Crystal & Space group & Case & Theory & Remark & Formation energy [eV per atom] \\
\hline
TaPt$_{7}$ & C2/m & - & SCAN & - & -0.5 \\
TaCr$_{3}$Al$_{2}$C$_{2}$ & P3m1 & - & HSE06 & - & 0.1 \\
Mn2Pd4SiGe & Amm2 & spins ferromagnetic & MS-B86bl & doubtful: it includes the strain energy of another functional's geometry & -0.5 \\
Cu$_{4}$TeSe$_{5}$ & I4/m & - & PBEsol & - & 0.0 \\
Sr$_{2}$Cr$_{2}$O$_{5}$ & Pmmm & spins ferromagnetic & PBEsol & - & -2.4 \\
IrCo2GeSi2 & Amm2 & - & RPA@PBEsol & doubtful: it includes the strain energy of another functional's geometry & -0.1 \\
C$_{14}$N$_{2}$H$_{6}$TeSe & P1 & - & rVV10 & doubtful: the cell isn't fully relaxed & 0.1 \\
Ag$_{2}$SnP$_{2}$ & P$\bar{3}$m1 & - & r2SCAN & - & 0.2 \\